Computed values

β-Ga2O3 (C2/m), As on O's site, on the O site with 3 Ga neighbours at a mean 1.91 Å, net spin 0 μB at charge +1 and 1 μB at charge 0, in a metastable form at charge +1 / HISS (remark: a lower electronic state was found; one charge is never the lowest (negative U); one vibration describes it poorly; from an extrapolated curve; such barriers missed their lab check, and real ones can be far lower) / height of the crossing point above the initial-state minimum in the configuration coordinate diagram, electron capture at q = +1: 0.08 eV / nonradiative electron capture barrier in the Marcus approximation, charge state +1 before capture: 0.01 eV
amorphous InGaZnO4 (cooled at 3 K/ps), O atom (bonded to 3 In; 2.83 Å from the defect) at an O vacancy (charge 0; the missing O was bonded to 2 In and 1 Ga; nearest metals Ga at 1.6 Å, In at 1.8 Å, In at 2.4 Å, Ga at 3.3 Å and Zn at 3.4 Å) / r2SCAN (remark: not checked against measurements; a learned potential made the glass; with the core hole its sign may differ) / initial-state O 1s core-level shift (CLS) from the mean O binding energy in the defect-free film: -0.20 eV / O 1s binding energy shift without final-state effects, relative to the same atom in the absence of the defect: 0.26 eV
amorphous TiO2 surface with an OH density of 4.1 nm⁻², reaction O-H* + Ru(EtCp)2 → O-Ru(EtCp)* + EtCpH (Ru(EtCp)2 = bis(ethylcyclopentadienyl)ruthenium) at a full inhibitor layer of 3-hexyne (bound by hexyne + H* → C6H11*; 2.7 per nm²), less one molecule per cell,, lateral cell area: 1.46 nm² / r2SCAN+rVV10 (remark: an unconfirmed saddle; one patch of a glass that a learned potential made) / length of the reacting H–C bond in the transition-state structure: 1.42 Å / length of the reacting Ru–O bond in the transition-state structure: 2.08 Å / length of the reacting O–H bond in the transition-state structure: 1.22 Å / smallest of 5 reacting Ru–C interatomic distances at the saddle point: 2.23 Å / longest reacting Ru–C bond distance in the transition-state structure, of 5: 3.32 Å
gas-phase ion-pair formation e⁻ + ZrCp(NH2) → ZrCp⁺ + NH2⁻ + e⁻ / CCSD(T)//ωB97X-D3(BJ) (remark: not checked against measurements) / thermochemical onset at 0 K: 9.22 eV
splitting of chemisorbed Mo(C6H6) into a molybdenum adatom and adsorbed C6H6 on Mo(321) / r2SCAN+rVV10//rev-vdW-DF2 (remark: the same calculation in rev-vdW-DF2 missed its lab check; the barrier may be far too high, as the path may not begin at the reactant's lowest pose; DFT didn't follow the whole path) / activation barrier relative to the adsorbed reactant: 1.15 eV
polar orthorhombic (Pca2_1) Hf0.5Zr0.5O2, Al on 12.5% of cation sites, Ge on 6.25% of cation sites, compensating O vacancies on 3.12% of O sites, zero pressure, single Hf13Zr13Al4Ge2O62 SQS realization, lowest switching path found with all atoms free to move independently, 32 f.u. / HSE06 on r2SCAN+rVV10 geometries (remark: not checked against measurements; the polar phase is strongly distorted; the path passes a structure below both polar states) / switching barrier E_b: 3.0 meV per formula unit
gaseous SiOF, name: fluorooxosilicon / ωB97M-V//ωB97X-D3(BJ) (remark: not checked against measurements) / VIE: 10.91 eV / vertical electron affinity: 2.67 eV / EA_ad: 2.99 eV / vertical detachment energy of the anion: 3.26 eV
ligand-exchange pathway from WOCl4 + AlI3 to WOCl3I + AlClI2 in the gas phase / ωB97X-D3(BJ) / entropy of reaction at 298 K and 1 bar: 23.3 J/(mol K) / ΔZPE of reaction: -0.3 kJ mol⁻¹
β-Si3N4 (P63/m), S on N's site, on the N site with 3 Si neighbours at a mean 1.74 Å, net spin 1 μB at charge -2 and 0 μB at charge -3, in a metastable form at charge -2 / HSE06 + one-dimensional multiphonon theory (remark: it has rearranged away from the named sites; one charge is never the lowest (negative U); the repulsion is overstated; depends on where the coupling is taken; such values missed their lab check badly, and real capture can be far faster) / electron capture cross section by direct multiphonon emission at room temperature for the defect in charge state -2: 9.1e-19 cm² / electron capture cross section by direct multiphonon emission at 150 K for the defect in charge state -2: 2.6e-20 cm² / electron capture cross section by direct multiphonon emission at 450 K for the defect in charge state -2: 4.8e-18 cm² / electron capture coefficient C_n at room temperature by direct multiphonon capture, initial charge state -2: 1.3e-11 cm³/s / activation energy of the electron capture cross-section near 300 K, charge state -2: 0.12 eV
hydrolytic cleavage of the germanium–oxygen bond of the SiGe model compound GeH2(SiH3)-OH by H3O⁺ in aqueous acid, 1 M etchant, 3 more waters treated explicitly, associative channel / ωB97M-V/C-PCM//B3LYP-D4 (remark: this method missed its lab check) / ΔG‡ at 25 °C (maximum rise in G from the reactants or any prior minimum): 32.3 kJ mol⁻¹ / log10 of the Eyring rate constant per bond (s⁻¹) at 25 °C and 1 M etchant: 7.1
the gas-phase reaction WCl5 + cyclo[NHSiH2NHSiH2] → W(cyclo[NSiH2NHSiH2])Cl4 + HCl, second reactant: a molecular model of a silazane ring of two Si; surface modeled: silicon nitride / ωB97X-D3(BJ) (remark: a structure keeps a stray imaginary mode) / entropy of activation at 298 K with respect to the free reactants (doublet channel, 1 bar standard state): -177.7 J/(mol K) / ΔZPE‡ (doublet, relative to separated reactants): -8.1 kJ mol⁻¹
conversion of adsorbed Al(C2H5)2 and adsorbed TiF4 into adsorbed Al(C2H5)2F and adsorbed TiF3 on Al-terminated Al3Ti(110) / harmonic transition-state theory on RPBE//rev-vdW-DF2 (remark: further bonds break past the saddle) / log10 k_fwd (s⁻¹ per site, unit coverages) at 200 °C: 4.9 / log10 k_fwd (s⁻¹ per site, unit coverages) at 300 °C: 6.2 / log10 k_fwd (s⁻¹ per site, unit coverages) at 400 °C: 7.1 / common logarithm of the rate constant of the back reaction in s⁻¹ per site, at 300 °C and unit coverages: 10.8